First-principles data

LuInSc2Tl4Se8 (#12), at 2 GPa / DFT-r2SCAN / first-shell Se bond distance (max.) 2.785 Å / volume strain εV -3.865 %